{"formula": "ordered GaTe₀.₅Se₀.₅", "sg": "R3m", "case": "two-dimensional (2D) nanosheet, 1L nanosheet", "xc": "DFT-HSE06", "remark": "doubtful", "EA [eV]": 3.45}
{"formula": "PbGeCSi", "sg": "P3m1", "case": "(11-20) surface, 3.8 Å film", "xc": "DFT (LDA)", "EA [eV]": 4.12}